PET-MAD-S 1.6 (machine-learned potential) run on C1 Cr3 N3 Ta1 (P3m1), ε_[0001] = -0.8%, uniaxial finished: volume per atom = 8.9 Å³ per atom
DFT-PBE run on ordered Hf0.4Zr0.6S2 (C2/m) finished: mass per unit volume = 5.290 g/cm3, mean nearest-neighbour distance = 2.567 Å, lattice constant a = 12.88 Å, length of lattice vector b = 4.591 Å, unit-cell edge length c = 11.70 Å, angle β between the conventional lattice vectors a and c = 120.3 deg